Calculated properties

When the (010) face of titanium platinum nitride (Ti2PtN) [Cmcm] is calculated with r²SCAN, the work function is 4.67 eV. When lanthanum zirconium nitride (LaZrN2) [R-3m] is calculated with r²SCAN, the density is 7.33 g/cm3, the ΔE vs. competing phases is -18 meV per atom, the cohesive energy Ec is 6.56 eV atom⁻¹ and the electronic density of states at the Fermi level N(EF) is 0.27 per eV per atom. We ran r2SCAN, for its lowest face on Sc2In4O9 [P-3c1] and found that its γs is 1.31 J m⁻² and its ionization potential of the surface is 6.01 eV. We ran r2SCAN+rVV10 on the (041) surface of LaI3 [Cmcm] and found that its specific surface energy is 0.17 J m⁻². We ran r2SCAN, against HSE06's band edges on Sb on Ti's site in Ga2Ti2O7 [P21/c] and found that its donor transition level below the conduction band minimum is 2.12 eV, its acceptor ionization energy is 2.91 eV and its depth of the deepest CTL from the closest band edge is 2.12 eV. We ran r²SCAN on the (110) surface of ZrCoGa2 [I4mm] and found that its work function is 4.54 eV. When monoclinic germanium phosphide is calculated with r2SCAN+rVV10, the modulus of rigidity (G) is 27 GPa and the tensile modulus is 65 GPa. When yttrium molybdenum boride (YMoB4) [Pbam] is calculated with r2SCAN+rVV10, the formation energy per atom is -0.69 eV atom⁻¹. We ran r²SCAN on Ruddlesden-Popper Fe2Sr3O6 and found that its modulus of rigidity (G) is 61 GPa and its tensile modulus is 155 GPa. We ran a fit to the RPA's screening (on r2SCAN's bands) on LiAlGeSe4 [I-4] and found that its range-separation parameter is 1.18 Å⁻¹. When the (110) surface of Cu16Zn7BeGe8S32 [P-42m] is calculated with r²SCAN (remark: may be polar), the specific surface energy is 0.61 J m⁻². When AgV64Si31C32 [P-6m2] is calculated with r²SCAN, the density is 5.35 g/cm3, the ΔE vs. competing phases is 50 meV per atom, the cohesive energy Ec is 5.97 eV atom⁻¹ and the electronic density of states at the Fermi level N(EF) is 0.49 per eV per atom. We ran RPBE on the (100) face of B1 hafnium carbide (remark: on (100), O next to Hf, H to C and Hf) and found that its dissociation barrier of adsorbed H2O (RPBE) is 0.35 eV and its ETS for H2O dissociation in RPBE is -0.021 eV. We ran r²SCAN on dysprosium cobalt oxide (Dy3CoO6) [Cmc2_1] and found that its volume is 13.2 Å³/atom. When the (101) face of layered perovskite MoSr2O4 [I4/mmm] is calculated with GGA-PBEsol, the work function is 2.44 eV. We ran r²SCAN on cesium dinitramide [Pca2_1] and found that its volume is 16.4 Å³/atom.